First-principles data

DFT-PBE run on orthorhombic RbGa3S5 (I2_12_12_1), species: O2, start: crystal (remark: the crystal is unstable) finished: energy given off on taking up O2 = 3.87 eV per molecule
r²SCAN+rVV10 run on monoclinic CsGaSe3 (P2_1/c) finished: energy given off on taking up O2 = 4.40 eV per molecule, mass that the first step takes up as O2 = 5.5 %
r²SCAN+rVV10 run on trigonal AlSiTe3 (P-31m) finished: energy given off on taking up O2 = 9.38 eV per molecule, mass that the first step takes up as O2 = 5.5 %
r²SCAN+rVV10 run on rhombohedral RbNdS2 (R-3m) finished: energy given off on taking up O2 = 4.99 eV per molecule, mass that the first step takes up as O2 = 10.9 %